Simulation summary

Zr3Cu5Al6 (Pmmn, no. 59) was studied in r2SCAN, where its ⟨q_Bader⟩(Zr) equals 1.42 e, its ⟨q_Bader⟩(Cu) equals -1.99 e and its ⟨q_Bader⟩(Al) equals 0.95 e.

Within r2SCAN, CaPdPtGe2 (P4/nmm) is found to have a ⟨q_Bader⟩(Ca) of 1.45 e, a ⟨q_Bader⟩(Pd) of -0.59 e, a ⟨q_Bader⟩(Pt) of -1.30 e and a ⟨q_Bader⟩(Ge) of 0.22 e.

Within r2SCAN, Na4YPu3S8 (R-3m) is found to have a ⟨q_Bader⟩(Na) of 0.87 e, a ⟨q_Bader⟩(Y) of 2.03 e, a ⟨q_Bader⟩(Pu) of 1.81 e and a ⟨q_Bader⟩(S) of -1.37 e.

CeIrAlH2 (P63/mmc) was studied in r2SCAN, where its ⟨q_Bader⟩(Ce) equals 1.66 e, its ⟨q_Bader⟩(Ir) equals -2.37 e, its ⟨q_Bader⟩(Al) equals 1.53 e and its ⟨q_Bader⟩(H) equals -0.41 e.

C7H5BrCl2O2 (P-1, no. 2) was studied in r2SCAN+rVV10, where its ⟨q_Bader⟩(C) equals 0.27 e, its ⟨q_Bader⟩(H) equals 0.18 e, its ⟨q_Bader⟩(O) equals -1.18 e, its ⟨q_Bader⟩(Br) equals -0.02 e and its ⟨q_Bader⟩(Cl) equals -0.22 e.

Ca3GaAl3 (C2/m, no. 12) was studied in r2SCAN, where its ⟨q_Bader⟩(Ca) equals 1.33 e, its ⟨q_Bader⟩(Ga) equals -1.74 e and its ⟨q_Bader⟩(Al) equals -0.75 e.

Na2Ru(OH)6 (P-3) was studied in r2SCAN+rVV10, where its ⟨q_Bader⟩(Na) equals 0.89 e, its ⟨q_Bader⟩(Ru) equals 1.91 e, its ⟨q_Bader⟩(O) equals -1.20 e and its ⟨q_Bader⟩(H) equals 0.58 e.

Sc4SiS3 (I4/mmm, no. 139) was studied in r2SCAN, where its ⟨q_Bader⟩(Sc) equals 1.63 e, its ⟨q_Bader⟩(Si) equals -1.91 e and its ⟨q_Bader⟩(S) equals -1.54 e.

Ta2MnPd9 (P4/mmm, no. 123) was studied in r2SCAN, where its ⟨q_Bader⟩(Ta) equals 1.61 e, its ⟨q_Bader⟩(Mn) equals 0.92 e and its ⟨q_Bader⟩(Pd) equals -0.46 e.

AgZnCo2F8 (Cmmm) was studied in r2SCAN+U, where its ⟨q_Bader⟩(Ag) equals 1.25 e, its ⟨q_Bader⟩(Zn) equals 1.54 e, its ⟨q_Bader⟩(Co) equals 1.59 e and its ⟨q_Bader⟩(F) equals -0.75 e.

Ba2Au3In4Sn (P-4m2, no. 115) was studied in r2SCAN, where its ⟨q_Bader⟩(Ba) equals 1.30 e, its ⟨q_Bader⟩(Au) equals -1.11 e, its ⟨q_Bader⟩(In) equals 0.25 e and its ⟨q_Bader⟩(Sn) equals -0.26 e.

TlPt2S3 (R-3m) was studied in r2SCAN+rVV10, where its ⟨q_Bader⟩(Tl) equals 0.62 e, its ⟨q_Bader⟩(Pt) equals 0.27 e and its ⟨q_Bader⟩(S) equals -0.39 e.

C24H20Cl2CuN4O4 (P-1, no. 2) was studied in r2SCAN+rVV10, where its ⟨q_Bader⟩(N) equals -1.01 e, its ⟨q_Bader⟩(H) equals 0.22 e, its ⟨q_Bader⟩(Cu) equals 1.18 e, its ⟨q_Bader⟩(C) equals 0.16 e, its ⟨q_Bader⟩(O) equals -0.93 e and its ⟨q_Bader⟩(Cl) equals -0.77 e.

BaSc4Al5 (P4/mmm, no. 123) was studied in r2SCAN, where its ⟨q_Bader⟩(Ba) equals 0.89 e, its ⟨q_Bader⟩(Sc) equals 1.29 e and its ⟨q_Bader⟩(Al) equals -1.21 e.

Fr2TiS3 (Cmcm, no. 63) was studied in r2SCAN+rVV10, where its ⟨q_Bader⟩(Fr) equals 0.82 e, its ⟨q_Bader⟩(Ti) equals 1.83 e and its ⟨q_Bader⟩(S) equals -1.15 e.

RhRuO4 (Cmmm, no. 65) was studied in r2SCAN, where its ⟨q_Bader⟩(Rh) equals 1.62 e, its ⟨q_Bader⟩(Ru) equals 1.96 e and its ⟨q_Bader⟩(O) equals -0.90 e.

Ba2AuZrTe5 (Cmc2_1, no. 36) was studied in r2SCAN+rVV10, where its ⟨q_Bader⟩(Ba) equals 1.38 e, its ⟨q_Bader⟩(Au) equals -0.42 e, its ⟨q_Bader⟩(Zr) equals 1.81 e and its ⟨q_Bader⟩(Te) equals -0.83 e.

Ta2InB (P6_3/mmc, no. 194) was studied in r2SCAN, where its ⟨q_Bader⟩(Ta) equals 1.18 e, its ⟨q_Bader⟩(In) equals -0.53 e and its ⟨q_Bader⟩(B) equals -1.82 e.

TlCuOsO5 (C2/c, no. 15) was studied in r2SCAN+U, where its ⟨q_Bader⟩(Tl) equals 1.12 e, its ⟨q_Bader⟩(Cu) equals 1.08 e, its ⟨q_Bader⟩(Os) equals 2.70 e and its ⟨q_Bader⟩(O) equals -0.98 e.

Bi2ZnPtO6 (P2_1/c, no. 14) was studied in r2SCAN, where its ⟨q_Bader⟩(Bi) equals 1.96 e, its ⟨q_Bader⟩(Zn) equals 1.38 e, its ⟨q_Bader⟩(Pt) equals 1.54 e and its ⟨q_Bader⟩(O) equals -1.14 e.

DyRu4B4 (I41/acd) was studied in r2SCAN, where its ⟨q_Bader⟩(Dy) equals 1.70 e, its ⟨q_Bader⟩(Ru) equals -0.18 e and its ⟨q_Bader⟩(B) equals -0.24 e.

Within r2SCAN, orthorhombic niobium oxyphosphate (Pnma, no. 62) is found to have a ⟨q_Bader⟩(Nb) of 3.02 e, a ⟨q_Bader⟩(P) of 3.93 e and a ⟨q_Bader⟩(O) of -1.39 e.

CaAg2Sn3 (Immm, no. 71) was studied in r2SCAN, where its ⟨q_Bader⟩(Ca) equals 1.39 e, its ⟨q_Bader⟩(Ag) equals -0.54 e and its ⟨q_Bader⟩(Sn) equals -0.11 e.

Within r2SCAN, BaCuBS3 (C2/m) is found to have a ⟨q_Bader⟩(Ba) of 1.54 e, a ⟨q_Bader⟩(Cu) of 0.40 e, a ⟨q_Bader⟩(B) of 1.73 e and a ⟨q_Bader⟩(S) of -1.22 e.

Within r2SCAN, HfCrRh14 (P4/mmm, no. 123) is found to have a ⟨q_Bader⟩(Hf) of 1.76 e, a ⟨q_Bader⟩(Cr) of 1.02 e and a ⟨q_Bader⟩(Rh) of -0.20 e.

Within r2SCAN, Hf2Fe (Fd-3m, no. 227) is found to have a ⟨q_Bader⟩(Hf) of 0.81 e and a ⟨q_Bader⟩(Fe) of -1.61 e.

Within r2SCAN, MgTiRhZn (F-43m, no. 216) is found to have a ⟨q_Bader⟩(Mg) of 1.58 e, a ⟨q_Bader⟩(Ti) of 1.34 e, a ⟨q_Bader⟩(Rh) of -2.10 e and a ⟨q_Bader⟩(Zn) of -0.82 e.

Within r2SCAN+rVV10, Pd2PtTe6 (C2/m, no. 12) is found to have a ⟨q_Bader⟩(Pd) of -0.15 e, a ⟨q_Bader⟩(Pt) of -0.43 e and a ⟨q_Bader⟩(Te) of 0.12 e.

Co4Rh3Ir2 (C2/m, no. 12) was studied in r2SCAN, where its ⟨q_Bader⟩(Co) equals 0.32 e, its ⟨q_Bader⟩(Rh) equals -0.24 e and its ⟨q_Bader⟩(Ir) equals -0.29 e.

Ti4Mn3Au (P4/mmm, no. 123) was studied in r2SCAN, where its ⟨q_Bader⟩(Ti) equals 1.17 e, its ⟨q_Bader⟩(Mn) equals -1.13 e and its ⟨q_Bader⟩(Au) equals -1.26 e.

Tl4Er3ScS8 (R-3m, no. 166) was studied in r2SCAN+rVV10, where its ⟨q_Bader⟩(Tl) equals 0.62 e, its ⟨q_Bader⟩(Er) equals 1.95 e, its ⟨q_Bader⟩(Sc) equals 1.88 e and its ⟨q_Bader⟩(S) equals -1.28 e.

Within r2SCAN+rVV10, KTl2Cl3 (Immm) is found to have a ⟨q_Bader⟩(K) of 0.85 e, a ⟨q_Bader⟩(Tl) of 0.72 e and a ⟨q_Bader⟩(Cl) of -0.77 e.